Computed values

Compound & Case & Functional & Remark & Segregation energy from an interstitial site in bulk NiSi2 (negative if bound) [eV] \\
\hline
interstitial F at the Σ5 symmetric tilt grain boundary (310)[001] in NiSi$_2$ with the fluorite (CaF2) structure & lowest-energy interstitial site, one solute atom per 0.92 nm² & r²SCAN & not checked against measurements & -2.40 \\